Mg₂Zn₅S₇ (R3m, no. 160) by HSE → calculated widest gap near the Fermi level 3.506 eV, calculated gap between filled and empty levels 3.506 eV
Pt₇Al (Fm3̄m, no. 225), substitutional Ge on the Al site (Ge_Al), substitution level 1/4 by r²SCAN → density of states within about 0.4 eV of the Fermi level 0.933 states/eV per atom
Sc₅Ni₂Sn (Fmmm, no. 69) by MS1 → density of states within about 0.4 eV of the Fermi level 1.101 states/eV per atom
ZnSnSi2O7 (C2/c), neutral Sn interstitial, 44-atom cell by r²SCAN → largest shift of a host atom 2.171 Å
SrCa₂Ni₉ (R3̄m, no. 166) by PBEsol+DMFT → largest lasting moment of a d shell in the paramagnet 0.267 μB, largest instantaneous moment of a d shell 0.981 μB, mass enhancement of the quasiparticles 1.965
TaPbSe₂ (Cmcm, no. 63) by GGA-PBEsol → density of states within about 0.4 eV of the Fermi level 0.395 states/eV per atom
(0001) TaSn₂ surface (P6₂22, no. 180), 4.9 Å thick by r²SCAN → surface energy 1.16 J/m2
hcp Co (P63/mmc), Cr substituting for Co, 1 in 36 by GGA-PBEsol (remark: doubtful) → lattice constant a 2.459 Å, lattice constant c 3.962 Å, mean distance from the doped site to its 12 nearest neighbours 2.451 Å, change in volume per atom -0.125 %
(110) Ti₃Ru₂Cu surface (P4/mmm, no. 123), 8.6 Å thick by HSE → density of states within about 0.2 eV of the Fermi level 0.510 states/eV per atom
disodium sulfite (P3̄, no. 147), neutral Na vacancy (V_Na) (site 3 of 3), supercell size: 36 atoms by HSE → calculated widest gap near the Fermi level 4.671 eV, calculated gap between filled and empty levels 1.761 eV, net spin moment of the cell 1 μB, largest spin moment on one atom 0.141 μB
bismuth(III) bromide (R3̄, no. 148) by rVV10 → elastic constant C44 6.65 GPa, Poisson's ratio (Hill average) 0.296
MoCu3Se4 (P-43m), neutral Se-on-Mo antisite, 32-atom cell, from the pure elements by HSE (remark: doubtful: it includes the strain energy of another functional's geometry) → formation energy 2.46 eV
K₂NaSbCl₆ (R3, no. 146), substitutional Cs on the K site (Cs_K) (site 2 of 2), substitution level 1/8 by DFT-LDA (remark: doubtful: it includes the strain energy of another functional's geometry) → substitution energy -0.17 eV
(110) Cu₂SnSSe₂ surface (Cmc2₁, no. 36), 11.8 Å thick by HISS → ionization potential 6.05 eV
(100) TiAu₄ surface (I4/m, no. 87), 12.9 Å thick by r²SCAN+SOC (remark: doubtful: it includes the strain energy of another functional's geometry) → surface energy 1.73 J/m2
Pd₂Ag₅ (P1̄, no. 2), neutral Ag vacancy (V_Ag) (next to 8 Ag and 4 Pd), supercell size: 28 atoms by GGA-PBEsol → density of states within about 0.4 eV of the Fermi level 0.309 states/eV per atom